With DFT-HSE06, we obtain for neutral antisite phosphorus on the indium sublattice (P_{In}) (site 2 of 2) in ordered In0.5Al0.5P0.25As0.75 in P3m1 (supercell of 32 atoms) a theoretical widest gap near the Fermi level of 0.350 eV and a theoretical gap between filled and empty levels of 0.350 eV.

With AM05, we obtain for Ag8Al in I4/mmm (remark: doubtful: it includes the strain energy of another functional's geometry) a formation energy of -0.04 eV per atom.